First-principles data

| Compound | Case | Functional | Remark | Dissociation energy into 2 separate interstitial F atoms 5.4 Å into amorphous SiO2 (positive if bound), Fermi level at the valence band maximum of amorphous InGaZnO4 [eV] | Eb (positive = bound) vs. 2 isolated interstitial F atoms 5.4 Å into a-SiO2, EF at midgap of a-InGaZnO4 [eV] | EB (bound if positive) relative to 2 separate interstitial F atoms at 5.4 Å in a-SiO2, for EF = E_CBM(a-InGaZnO4) [eV] |
|---|---|---|---|---|---|---|
| O vacancy decorated with 2 F near the interface of amorphous SiO2 on amorphous InGaZnO4 (model no. 2) | 0.4 Å deep in a-SiO2, measured from interface 1 | r2SCAN | one site in one model; includes a wider rearrangement of the stack; not checked against measurements | 5.13 | 6.61 | 5.93 |